Calculated properties

1. trigonal In2AlNAs2 [P-3m1, trigonal]: revTPSS calculated band gap 0.0 eV
2. rhombohedral ZrTiV3Ni [R3m, rhombohedral]: HSE06 calculated band gap 0.0 eV
3. rhombohedral BaAl2HfO6 [R32, rhombohedral]: QSGW calculated band gap 5.6 eV
4. trigonal Nb3MoN2 [P3m1, trigonal]: PBEsol calculated band gap 0.0 eV
5. Ba3LaCu4 [P4/mmm]: r2SCAN calculated band gap 0.0 eV
6. La2O3 [Pnma], +1% biaxial strain in the (100) plane: PBE0 calculated band gap 4.6 eV; vs lab value: unstrained La2O3 (P-3m1): band gap 6.0 eV
7. orthorhombic ordered Cd0.25Hg0.75S0.25Te0.75 [Amm2, orthorhombic], +2% biaxial strain parallel to (001), zero out-of-plane strain: HSE06 calculated band gap 0.0 eV
8. cubic TbAuCu4 [F-43m, cubic]: PBEsol calculated band gap 0.0 eV
9. monoclinic ordered In0.5Al0.5Cl3 [C2, monoclinic], [100] axis strained uniaxially by +0.5%: rev-vdW-DF2 calculated band gap 3.5 eV
10. Cd4Zn4Se7Te [Pmm2], +3% shear strain between [001] and [100]: PBEsol calculated band gap 0.6 eV
11. rhombohedral Y3MnFeSb3O14 [R-3m, rhombohedral]: r2SCAN calculated band gap 0.0 eV
12. rhombohedral Ba2SrV2O8 [R-3m, rhombohedral]: mBJ calculated band gap 4.6 eV
13. tetragonal ordered TiIn0.8Ga0.2 [P4/mmm, tetragonal], [110] axis strained uniaxially by -3%: LDA calculated band gap 0.0 eV
14. HfZrIn6 [I4mm]: PBEsol calculated band gap 0.0 eV
15. tetragonal Cr5Ir [P4/mmm, tetragonal], biaxial ε∥ = -1%, (100) plane: r2SCAN (remark: doubtful) calculated band gap 0.0 eV
16. orthorhombic Co3Ni5 [Pmm2, orthorhombic]: HSE06 calculated band gap 0.0 eV